First-principles data

formula	symmetry	functional	remark	result
orthorhombic perovskite LaO3Y	-	r2SCAN+U	-	heat of formation -3.85 eV atom⁻¹
Bi2S6O21	P-1	r²SCAN	-	calculated density 4.01 g/cm^3; energy relative to competing phases -37 meV/atom; cohesive energy 4.19 eV atom⁻¹
tetragonal sodium ruthenium oxide (Na4RuO4)	I4/m	r2SCAN+DMFT at 600 K	-	share of the density of states projected onto magnetic ions at the poorer edge of that gap 0.00 %
cubic manganese scandium oxide (MnSc2O4)	Fd-3m	r²SCAN	-	largest atomic magnetic moment 4.06 μB; net magnetization 0.00 T; magnetic energy difference ΔE = E_other − EFM (lowest-energy other order) -9 meV per magnetic atom
V2Mo2O11	C2/m	a test of r2SCAN+U's magnetic order (no splitting calculated)	not an altermagnet	average altermagnetic spin splitting (HSE06) 0.000 eV
orthorhombic Ag3AsSe4(010) slab	Pmn21	r²SCAN	-	valence band maximum below the vacuum level 5.34 eV
spinel Cr2MnS4(310) slab	Fd-3m	r²SCAN	may be polar	surface energy 0.93 J/m^2
stannite CuInS4Zn2(001) slab	I-42m	r²SCAN	-	surface energy 0.74 J/m^2